Crystal; Case; Functional; Remark; Adsorption energy for molecular (undissociated) adsorption, negative if favorable [eV]
clean Ru(0001); 1,3-diisopropylimidazol-2-ylidene adsorbed, 1.01 nm² cell; r2SCAN+rVV10; crowded by its periodic images; -3.28
amorphous Al2O3 surface bearing 7.2 OH groups per nm²; "W(CO)6 adsorbed on a full inhibitor layer of (dimethylamino)trimethylsilane (bound by SiMe3(NMe2) + H* → SiC3H9* + C2H7N; 2.7 per nm²), 1.11 nm² cell"; HSE06-D3(BJ)//r2SCAN+rVV10; "not checked against measurements; one patch of a glass that a learned potential made; the slab has a lower form"; -0.73
amorphous HfO2 with 6.7 OH per nm²; ethanol adsorbed, 1.19 nm² cell; r2SCAN+rVV10; "not checked against measurements; one patch of a glass that a learned potential made"; -1.20
a-Si3N4 surface bearing 4.3 NH2 groups and 4.3 NH groups per nm²; "MoCl5 adsorbed on a full inhibitor layer of benzotriazole (bound by benzotriazole + NH2* → C6H4N3* + NH3; 3.4 per nm²), 1.16 nm² cell"; HSE06-D3(BJ)//r2SCAN+rVV10; "not checked against measurements; one patch of a glass that a learned potential made; the slab has a lower form"; -0.83
amorphous SiO2 with 4.1 OH per nm²; "(cyclopentadienyl)tris(dimethylamido)hafnium adsorbed on a full inhibitor layer of trimethoxy(phenyl)silane (bound by SiPh(OMe)3 + H* → SiC8H11O2* + CH4O; 2.1 per nm²), less one molecule per cell,, 1.45 nm² cell"; optB88-vdW//r2SCAN+rVV10; "not checked against measurements; one patch of a glass that a learned potential made; the reference layer relaxed to a lower form; the slab has a lower form"; -1.46
clean Cu(111); (dimethylamino)dimethyl(3,3,3-trifluoropropyl)silane adsorbed, 0.88 nm² cell; rev-vdW-DF2//r2SCAN+rVV10; "this method missed its lab check on desorption; crowded by its periodic images"; -0.79
clean W(110); "MoOF4 adsorbed on a full inhibitor layer of butanethiol (bound by BuSH → C4H9* + S* + ½ H2; 2.7 per nm²), 1.48 nm² cell"; rev-vdW-DF2//r2SCAN+rVV10; "not checked against measurements; the inhibitors move aside, over an unknown barrier"; -2.38
amorphous TiO2 surface bearing 4.1 OH groups per nm²; "tricarbonyl(trimethylenemethane)ruthenium adsorbed on a full inhibitor layer of bis(dimethylamino)dimethylsilane (bound by SiMe2(NMe2)2 + H* → SiC4H12N* + C2H7N; 2.0 per nm²), less one molecule per cell,, 1.46 nm² cell"; HSE06-D3(BJ)//r2SCAN+rVV10; "not checked against measurements; one patch of a glass that a learned potential made"; -0.88